Simulation summary

## Sr2CaGa2Ge2(010) surface (#71), 6.9 Å slab
PET-OMat-S (machine-learned potential) results
surface energy: 0.67 J/m²

## Ta3Nb2Fe(010) surface (#65), 13.5 Å slab
r²SCAN results
surface energy: 2.48 J/m²